Computed values

When an O atom (bonded to 3 In and 1 Zn; 2.96 Å from the defect) at an O vacancy holding two H (charge +2; as one H on metal and a hydroxyl; the missing O was bonded to 2 In and 1 Ga; nearest metals Ga at 1.8 Å, In at 2.4 Å, Zn at 2.9 Å, In at 3.0 Å and In at 3.7 Å) in amorphous InGaZnO4 quenched at 270 K/ps is calculated with LAK on r²SCAN geometries (remark: such values missed their lab check; a learned potential made the glass), the ¹⁷O quadrupolar coupling constant C_Q is 2.10 MHz.